{"compound": "MgCu2SiS2Se2", "space_group": "No. 42", "system": "In replacing Si (InSi), 1 in 4", "method": "PBEsol", "substitution energy [eV]": 0.7}
{"compound": "Ca2PdZn4Si3", "space_group": "No. 115", "system": "Al replacing Zn (AlZn) (site 1 of 3), 1 in 12", "method": "r²SCAN+rVV10", "substitution energy [eV]": 0.0}
{"compound": "PdIn", "space_group": "Pm-3m", "system": "Bi substituting for Pd, 1 in 16", "method": "r²SCAN", "substitution energy [eV]": 3.3}
{"compound": "Hf2PdNi3Al2", "space_group": "No. 115", "system": "Fe replacing Ni (FeNi) (site 2 of 3), 1 in 12", "method": "HSE06", "substitution energy [eV]": 1.4}
{"compound": "CaAg5F8", "space_group": "I-4", "system": "C substituting for F (2-fold site), 1 in 16", "method": "PBEsol", "substitution energy [eV]": 4.3}
{"compound": "Zr6RhSn", "space_group": "No. 200", "system": "Pt replacing Rh (PtRh), 1 in 4", "method": "r²SCAN", "substitution energy [eV]": -1.2}
{"compound": "ruthenium diboride", "space_group": "No. 59", "system": "W replacing Ru (WRu), 1 in 8", "method": "HSE06", "substitution energy [eV]": 0.1}
{"compound": "TaMoS4", "space_group": "No. 160", "system": "Bi replacing Ta (BiTa), 1 in 4", "method": "r²SCAN", "remark": "doubtful: it includes the strain energy of another functional's geometry", "substitution energy [eV]": 5.5}
{"compound": "YNb2Al4", "space_group": "I4/mmm", "system": "Ta substituting for Nb, 1 in 8", "method": "PET-OMAD-S (machine-learned potential)", "substitution energy [eV]": 0.2}
{"compound": "Hf4ZrC4", "space_group": "No. 87", "system": "Si replacing C (SiC), 1 in 16", "method": "PBEsol", "substitution energy [eV]": 2.7}
{"compound": "Ba2SrS3", "space_group": "No. 164", "system": "Y replacing Ba (YBa), 1 in 18", "method": "r²SCAN", "remark": "doubtful", "substitution energy [eV]": 0.7}
{"compound": "Mg2SiO4", "space_group": "Fd-3m", "system": "Zn substituting for Si, 1 in 8", "method": "MACE-MPA-0 (machine-learned potential)", "substitution energy [eV]": 6.5}
{"compound": "L12 TiAl3", "space_group": "Pm-3m", "system": "Pd substituting for Ti, 1 in 8", "method": "HSE06", "substitution energy [eV]": 0.1}
{"compound": "LaCo", "space_group": "No. 194", "system": "Ru replacing Co (RuCo), 1 in 16", "method": "PBEsol", "substitution energy [eV]": -0.1}
{"compound": "tantalum disilicide", "space_group": "No. 153", "system": "Ti replacing Si (TiSi), 1 in 18", "method": "HSE06", "substitution energy [eV]": 0.9}
{"compound": "ordered Ta0.5Nb0.5", "space_group": "No. 227", "system": "Hf replacing Nb (HfNb), 1 in 16", "method": "rev-vdW-DF2", "remark": "doubtful: it includes the strain energy of another functional's geometry", "substitution energy [eV]": 0.2}